HSE06 hybrid DFT gives Cu2Be3Se4 in P-4m2 a computed energy band gap of 2.60 eV.

r2SCAN meta-GGA predicts that SnSi4Se2S4 in I-4m2 has a computed energy band gap of 2.22 eV.

HSE06 hybrid DFT predicts that CuBO2 in R-3m has a computed energy band gap of 2.96 eV.

r2SCAN meta-GGA predicts that LiTaPd2 in C2/m (no spin) has a computed energy band gap of 0.00 eV.

HSE06 hybrid DFT gives AgAsF6 in R-3 a computed energy band gap of 4.49 eV.

HSE06 hybrid DFT predicts that double perovskite LiBa2ReO6 in Fm-3m has a computed energy band gap of 3.25 eV.

HSE06 hybrid DFT predicts that Sr(N3)2 in I4/mcm has a computed energy band gap of 4.16 eV.

HSE06 hybrid DFT gives LaMg3N3 in P63/m a computed energy band gap of 2.08 eV.

an optimally tuned hybrid with spin-orbit coupling predicts that KTlAg2S2 in P4/nmm has a computed energy band gap of 1.31 eV.

HSE06 hybrid DFT predicts that zircon-type ScAsO4 has a computed energy band gap of 5.99 eV.

GW (G0W0@r2SCAN) predicts that pentahydrite (MgSO4·5H2O) has a computed energy band gap of 9.39 eV.

DFT (PBEsol) predicts that Tl3TaSe4 in I-43m has a computed energy band gap of 2.02 eV.

an optimally tuned hybrid predicts that KPO2F2 in Pnma has a computed energy band gap of 10.40 eV.

r2SCAN meta-GGA gives LaCdAl2 in Cmcm a computed energy band gap of 0.00 eV.

HSE06 hybrid DFT predicts that CsGaO2 in Fd-3m has a computed energy band gap of 4.78 eV.

HSE06 hybrid DFT gives Li2ZrBr4Cl2 in C2/c a computed energy band gap of 4.14 eV.